Computed values

| Crystal | Case | Theory | Remark | Result |
|---|---|---|---|---|
| reaction Ti(N(CH3)2)(NH2)(Cp)* → Ti(N(CH3)2)Cp(NH)* + H* on N/Ti-terminated TiN(100) | - | RPBE//rev-vdW-DF2 | - | activation barrier from the adsorbed reactant 0.98 eV |
| the reaction AlCl2F* → AlClF* + Cl* on Al-terminated γ-TiAl(110) | - | RPBE//rev-vdW-DF2 | - | activation barrier from the adsorbed reactant 0.32 eV; energy of the transition state relative to the gas-phase reactant -1.08 eV |
| reaction Si(CH3)3(N(C(CH3)(NCH(CH3)2))(CH(CH3)2))* → iPr-amd* + Si(CH3)3* on Cu(111) | iPr-amd: N,N'-diisopropylacetamidinate | r2SCAN+rVV10//rev-vdW-DF2 | the same calculation in rev-vdW-DF2 missed its lab check; the surface itself rearranges | activation barrier from the adsorbed reactant 1.52 eV; energy of the transition state relative to the gas-phase reactant 0.43 eV |
| the reaction SiCH3* → CH3* + Si* on Si-terminated CoSi2(111) precovered with 16.1 Si per nm² | 1.12 nm² cell | rev-vdW-DF2 | this method missed its lab check on clean surfaces' barriers | activation barrier from the adsorbed reactant 1.84 eV; reverse activation barrier from the separately adsorbed products 2.14 eV; energy of the transition state less that on the clean surface, both relative to the gas 1.11 eV |
| H transfer from adsorbed cyclo[CH(CH₂CH₃)CH₂CH₂CH₂CH₂] to the Si-terminated IrSi(011) surface (indexed with b < a < c) to form adsorbed cyclo[C(CH₂CH₃)CH₂CH₂CH₂CH₂] | - | RPBE//rev-vdW-DF2 | the reactant is unbound in this method, so this means little | activation barrier from the adsorbed reactant 1.55 eV |
| the reaction MoO2Br2* → MoOBr2* + O* on Mo(110) | - | optB88-vdW//rev-vdW-DF2 | the same calculation in rev-vdW-DF2 missed its lab check; it probably has a faster way to split; further bonds break past the saddle | activation barrier from the adsorbed reactant 0.34 eV; energy of the transition state relative to the gas-phase reactant -5.03 eV |
| bond scission of adsorbed CHCHO that gives CHCO* and H* on rhodium (211) | - | RPBE//rev-vdW-DF2 | - | activation barrier from the adsorbed reactant 1.16 eV |
| reaction SiN(C(CH3)(NCH3))(CH3)* → Me-amd* + Si* on Ni-terminated δ-Ni2Si(100) (axes b < a < c) | Me-amd: N,N'-dimethylacetamidinate | optB88-vdW//rev-vdW-DF2 | the same calculation in rev-vdW-DF2 missed its lab check; the surface itself rearranges | activation barrier from the adsorbed reactant 0.63 eV |